Calculated properties

crystal & symmetry & case & theory & remark & result \\
\hline
Zn(C$_2$H$_5$)$_2$F(a) → Zn(C$_2$H$_5$)$_2$(a) + F(a) on the Mo(110) facet & - & - & harmonic transition-state theory on RPBE//rev-vdW-DF2 & the path may not begin at the reactant's pose; no saddle was found on the path & log10 of the reverse rate coefficient in s⁻¹ per surface site at 300 °C, for unit coverages of the reacting species 10.0 \\
2H-tungsten disulfide & - & (Cl$_{S}$ + N$_{S}$) complex, 2H polytype, experimental lattice constants, charge state 0 & r2SCAN & such values missed their lab check, which had only other elements & initial-state W 4f BE shift vs. the perfect crystal (avg. of 3 atoms, 1.8 Å from defect center) 0.28 eV; initial-state S 2p BE shift vs. the perfect crystal (avg. of 5 atoms, 3.3 Å from defect center) 0.00 eV; initial-state S 2p BE shift vs. the perfect crystal (avg. of 6 atoms, 3.7 Å from defect center) 0.02 eV; initial-state W 4f BE shift vs. the perfect crystal (avg. of 5 atoms, 4.8 Å from defect center) -0.04 eV \\
polar orthorhombic Hf$_{0.5}$Zr$_{0.5}$O$_2$ (space group Pca2_1) with 12.5% of the cations replaced by In and 12.5% by Ta & - & fully relaxed, one Hf$_{12}$Zr$_{12}$In$_4$Ta$_4$O$_{64}$ SQS, uniform switching through the tetragonal P4_2/nmc structure & LDA & the same calculation in r2SCAN+rVV10 missed its lab check; real films switch at far lower fields & homogeneous-switching coercive field from the path's steepest slope, forward 13.6 MV/cm; intrinsic E$_c$ from the steepest slope of the path (backward) 12.7 MV/cm \\
a-SiO$_2$ with 4.1 surface OH sites per nm² & - & band of the antisymmetric Si-O stretch of O bonded to two Si (the lower in wavenumber of 2 such; one mode per cell) at the reacting site after the step O-H* + O-SiH3* → (O)2SiH2* + H2 (earlier: SiH3(NiPr2) binds at O-H and loses NiPr2 as HNiPr2), A$_{cell}$ = 1.5 nm² & PBEsol & one small patch, and a learned potential made the glass; the product may have lower forms & average length of the stretching bonds 1.649 angstrom \\
polar orthorhombic Hf$_{0.5}$Zr$_{0.5}$O$_2$ (space group Pca2_1) with 3.12% of the cations replaced by Y and 3.12% by Ta & - & σ = 0, single SQS configuration, Hf$_{15}$Zr$_{15}$YTaO$_{64}$ & r2SCAN & not checked against measurements & bulk modulus (Voigt–Reuss–Hill average) 208 GPa; arithmetic mean of the Voigt and Reuss shear moduli 110 GPa \\
MoSi2 & I4/mmm & Rh on Mo's site & PBEsol & not checked against measurements & relative formation energy of Rh (most stable site = 0) under extreme Mo-rich conditions, at which a native defect forms at no energy cost 2.14 eV; relative formation energy of Rh (most stable site = 0) under extreme Si-rich conditions, at which a native defect forms at no energy cost 0.00 eV; relative formation energy of Rh (most stable site = 0) at chemical potentials midway between the two limits 0.00 eV \\
Cl-loss channel forming GeClI⁻ in DEA to gaseous GeCl$_2$I & - & - & r2SCAN-D4//ωB97X-D3(BJ) & not checked against measurements & reaction threshold energy from thermochemistry at 0 K 0.52 eV \\
Hf$_{0.5}$Zr$_{0.5}$O$_2$ (polar orthorhombic, Pca2_1) with Al on 6.25% of cation sites and O-site vacancies of which 1.56% of O sites are compensating and 3.12% uncompensated & - & σ = 0, single SQS configuration, Hf$_{15}$Zr$_{15}$Al$_2$O$_{61}$ & PBEsol & not checked against measurements; uncertain, as one strain is very soft & bulk modulus (Voigt–Reuss–Hill average) 200 GPa; arithmetic mean of the Voigt and Reuss shear moduli 92 GPa \\
β-Si3N4(0001) with 6.0 F and 6.0 NH per nm², after replacing 4.0 N per nm² by 3 F each & - & removal of one surface atom as SiF4(g), 1.50 nm² cell & r2SCAN+rVV10 & not checked against measurements; a rebuilt layer, which a real surface needn't reach; an upper bound & lowest removal energy found among the sites, with any ligands supplied by the surface 0.83 eV \\
HBr adsorbed on bare monoclinic ZrO2(-111) & - & coverage 0.75 per nm², reacted: split into Br (on Zr) and H (on O), 1 Br-H bond opened & HSE06-D3//r2SCAN+rVV10 & not checked against measurements; other products may be lower & reactive chemisorption energy, gas-phase reference (negative = exothermic) -2.34 eV \\
ZnO (P63mc) with Sr on 6.25% of the Zn sites (2.6×10²¹ cm⁻³) & - & periodic array of neutral dopants, at the undoped r2SCAN lattice, no spin-orbit coupling & TASK on r2SCAN geometries & not checked against measurements & conduction electron group velocity as a fraction of the undoped band's at the filling level for one electron per dopant atom, corrected for folding by the dopant superlattice 1.02; fraction of spectral weight remaining in the unfolded conduction band at the one-electron-per-dopant filling level 87 %; site-projected CB weight on Sr (at the filling level for 1 electron/dopant) 1.0 %; replaced-atom character of the undoped conduction band at the energy corresponding to a filling of one electron per dopant 2.7 % \\
an isolated pair of neutral S and W atoms & - & lowest electronic state found, relative to the separate atoms & scalar-relativistic r2SCAN & not checked against measurements; lacks spin-orbit coupling, which matters here & interaction energy ΔE$_{int}$ at 1.5 Å 8.376 eV; interaction energy ΔE$_{int}$ at 1.6 Å 2.788 eV; interaction energy ΔE$_{int}$ at 1.8 Å -2.827 eV; interaction energy ΔE$_{int}$ at 2 Å -4.487 eV \\
CaSi$_2$ (calcium disilicide) & R$\bar{3}$m, rhombohedral & Ca-rich by 0.2 at.% & r2SCAN + dilute-defect thermodynamics & this method missed its lab check on diffusion in compounds; a lower path may exist & Q$_{eff}$ ⊥ c (300 °C, Ca antisite-vacancy pair, formation + migration) 2.56 eV; Q$_{eff}$ ⊥ c (300 °C, Si antisite-vacancy pair, formation + migration) 7.22 eV \\
gaseous WH(HCOO)Cp2 & - & - & ωB97X-D3(BJ) & - & permanent dipole moment 3.75 D \\
a-InGaZnO (In:Ga:Zn = 2:3:1) & - & In atom (neighbours O at 2.06, 2.08, 2.10 and 2.16 Å; nearest metal Ga at 3.19 Å; 4.06 Å from the defect) at an O vacancy (charge +1; the missing O was bonded to 1 In, 1 Ga and 1 Zn; nearest metals Ga at 1.7 Å, Zn at 2.0 Å, In at 2.1 Å, In at 3.2 Å and Zn at 3.5 Å) & HSE06 on r2SCAN geometries & a learned potential made the glass; this form is never the stable one in HSE06 & s-orbital spin population in the atom's PAW sphere 0.007 electrons; p-projected spin density integrated over the atomic PAW sphere 0.003 electrons; d-orbital spin population in the atom's PAW sphere 0.000 electrons \\
Y_Mo–V_S complex in free-standing monolayer 2H-MoS$_2$ & - & - & HSE06 & may be a broken-symmetry spin state; such sites, shapes and spins missed their lab check & total spin magnetisation (q = 0) 1 μB; total spin magnetisation (q = -1) 0.0 μB; total spin magnetisation (q = -2) 1 μB \\
gaseous TaF2 & - & name: tantalum difluoride & binary-encounter-Bethe (BEB) theory on Hartree-Fock orbitals with an ωB97M-V threshold & not checked against measurements; Hartree-Fock's electronic state may differ from DFT's; a ground state's spin is unsure & total ionisation cross section σ$_{ion}$ for 10 eV electrons 0.263 Å²; total ionisation cross section σ$_{ion}$ for 12 eV electrons 0.784 Å²; total ionisation cross section σ$_{ion}$ for 15 eV electrons 1.45 Å²; total ionisation cross section σ$_{ion}$ for 20 eV electrons 2.54 Å²; total ionisation cross section σ$_{ion}$ for 30 eV electrons 4.38 Å²; total ionisation cross section σ$_{ion}$ for 50 eV electrons 5.91 Å² \\
a-Ga-Zn-O (cation ratio Ga:Zn = 1:5) & - & O atom (bonded to 1 Ga and 3 Zn; 2.55 Å from the defect) at interstitial H (charge +1; as a hydroxyl; nearest metals Zn at 2.4 Å, Zn at 2.6 Å, Zn at 2.6 Å, Zn at 2.6 Å and Zn at 2.7 Å) & r2SCAN & such values missed their lab check; a learned potential made the glass & nuclear quadrupole coupling constant C_Q of ¹⁷O -3.08 MHz; η$_Q$ 0.45 \\
O vacancy decorated with 2 F near the interface of amorphous SiO$_2$ on amorphous InGaZnO$_4$ (model no. 2) & - & d$_{int}$ = 6.6 Å (in a-InGaZnO$_4$, from interface #1) & r2SCAN & one site in one model; shallow levels aren't counted & Fermi-level-independent charge state in the band gap of amorphous InGaZnO$_4$ 0.00 e \\
a-InGaZnO (In:Ga:Zn = 1:1:2) & - & Zn atom (bonded to 4 O; 3.88 Å from the defect) at an O vacancy holding one H (charge +1; as H on metal; the missing O was bonded to 3 In and 1 Zn; nearest metals Zn at 1.9 Å, In at 2.2 Å, In at 2.3 Å, In at 2.7 Å and Zn at 3.6 Å) & r2SCAN & such values missed their lab check; a learned potential made the glass; includes a lasting rearrangement of the glass & QCC C_Q for Zn-67 21.1 MHz; η$_Q$ 0.70 \\
clean, 2×1-reconstructed (001) face of silicon & - & band of the Si-C stretch of CH3 bonded to Si (mixed with the wag of SiH2 bonded to C and Si; one mode per cell) at the reacting site after the step SiH3CH3(g) → SiH2CH3* + H* (at the two atoms of one dimer (bare Si and bare Si)), A$_{cell}$ = 2.4 nm² & r2SCAN+rVV10 & the product may have lower forms & harmonic wavenumber 709 cm⁻¹; ω$_{harm}$ (D in place of H) 630 cm⁻¹ \\
4H-silicon carbide & P6$_3$mc, hexagonal & P$_{C}$ center, 4H polytype, quasicubic carbon site, +1 charge state, without phonon-electron scattering, orientational average & r2SCAN + T-matrix and Boltzmann transport & this method missed its lab check on dopants that give free carriers; the defect's scattering is probably a little low & defect concentration giving Δκ$_L$/κ$_L$,0 = −10% at 300 K 1.3e+19 cm⁻³; defect concentration giving Δκ$_L$/κ$_L$,0 = −50% at 300 K 3.7e+20 cm⁻³ \\
isolated As⁰–W⁰ atom pair & - & lowest state identified, negative values mean the tungsten end is negative & scalar-relativistic r2SCAN & - & dipole at 1.4 Å internuclear separation -0.55 D; dipole at 1.5 Å internuclear separation 0.82 D; dipole at 1.6 Å internuclear separation 1.55 D; dipole at 1.8 Å internuclear separation 2.51 D; dipole at 2 Å internuclear separation 3.10 D; dipole at 2.2 Å internuclear separation 3.42 D \\
overlayer of CH$_3$C species on the NiSi(010) slab terminated by both Ni and Si atoms (bulk axes b < a < c) & - & lateral cell area: 1.16 nm² & rev-vdW-DF2 & the surface itself rearranges & work function Φ at 5.2 nm⁻² 3.97 eV; mean Bader partial charge summed over each adsorbate, at 5.2 adsorbates per square nanometer -1.41 e; work function Φ at 6.9 nm⁻² 3.89 eV; mean Bader partial charge summed over each adsorbate, at 6.9 adsorbates per square nanometer -1.31 e; work function Φ at 7.8 nm⁻² 3.79 eV; mean Bader partial charge summed over each adsorbate, at 7.8 adsorbates per square nanometer -1.29 e \\
the gas-phase dissociation YOF → YO + F & - & - & ωB97M-V//ωB97X-D3(BJ) & not checked against measurements & BDE(0 K) 6.00 eV \\
polar Pca2₁ phase of HfO$_2$ with 3.12 cat.% Sr and compensating vacancies on 1.56% of O sites & - & (001) film, +1% biaxial strain, one Hf$_{31}$SrO$_{63}$ SQS & r2SCAN & not checked against measurements & a-axis length 5.312 angstrom; b lattice parameter 5.086 angstrom; unit-cell edge c 5.054 angstrom \\
amorphous InGaZnO4 (cooled at 3 K/ps) & - & In atom (bonded to 5 O; to 6 O without the defect; 2.96 Å from the defect) at interstitial H (charge +1; as a hydroxyl; nearest metals Ga at 2.5 Å, Ga at 2.5 Å, In at 2.7 Å, In at 2.7 Å and In at 3.0 Å) & r2SCAN & not checked against measurements; a learned potential made the glass; without the cell's charged background, about 0.2 eV higher per unit of positive charge; with the core hole its sign may differ & In 1s XPS binding energy shift (initial-state approximation) referenced to the mean of all In sites in the defect-free film 0.14 eV; In 1s BE shift (initial state only, same atom, defective minus pristine) 0.15 eV \\
InP (F-43m) with 6.25% of the P atoms replaced by C (1.2×10²¹ cm⁻³) & - & neutral dopants in a periodic supercell, lattice constants fixed at the undoped r2SCAN+rVV10 values, without SOC & r2SCAN & not checked against measurements & distance of E$_F$ below the VB edge (undoped host, equal number of holes, jellium countercharge) 0.271 eV \\
formation of the ZnBr⁺/F⁻ ion pair in electron collisions with free ZnFBr molecules & - & - & B2GP-PLYP-D3(BJ)//ωB97X-D3(BJ) & not checked against measurements & reaction threshold energy from thermochemistry at 0 K 10.40 eV \\
amorphous HfO2 with 6.7 OH per nm² & - & HfCl4 adsorbed, 1.19 nm² cell, gas at 10 Pa & transition-state theory on rev-vdW-DF2//r2SCAN+rVV10 & not checked against measurements; one patch of a glass that a learned potential made & log10 θ$_{eq}$ of the intact molecule at 250 °C, neglecting reactions 0.0 \\
a parallel bilayer of WSi2N4 in AbBcBbA BcCaCcB stacking & - & sites lettered from the bottom, anions in capitals, doped by two symmetric gates, carriers at 300 K, atoms held fixed & LDA & not checked against measurements & fraction of the added charge held by layer 1 from the bottom with the stack doped to 3×10¹³ holes per cm² 0.60; fraction of the added charge held by layer 2 from the bottom with the stack doped to 3×10¹³ holes per cm² 0.40; fraction of the added charge held by layer 1 from the bottom with the stack doped to 1×10¹³ holes per cm² 0.74; fraction of the added charge held by layer 2 from the bottom with the stack doped to 1×10¹³ holes per cm² 0.26; fraction of the added charge held by layer 1 from the bottom with the stack doped to 0.3×10¹³ holes per cm² 0.87; fraction of the added charge held by layer 2 from the bottom with the stack doped to 0.3×10¹³ holes per cm² 0.13 \\
TiSi2 & Fddd & (113) surface, outer planes as cut: Ti/Ti/Si/Si at depths of 0.0/0.6/0.8/1.4 Å, axes: 4.8 × 8.3 × 8.5 Å & RPBE//rev-vdW-DF2 & not checked against measurements & E$_{surf}$ (at mid-range chemical potentials) 2.4 J/m2 \\